layer of bromine atoms adsorbed on the silicon-terminated (021) face of ZrSi2 (indexed with c < a < b), 0.92 nm² cell
functional: harmonic free energies on RPBE//rev-vdW-DF2
remark: not checked against measurements; rough, and ignores reactions
equilibrium areal density of the adsorbate at 200 °C and a Br2 pressure of 10 Pa: 6.6 per nm²
equilibrium areal density of the adsorbate at 300 °C and a Br2 pressure of 10 Pa: 6.6 per nm²
equilibrium areal density of the adsorbate at 400 °C and a Br2 pressure of 10 Pa: 6.6 per nm²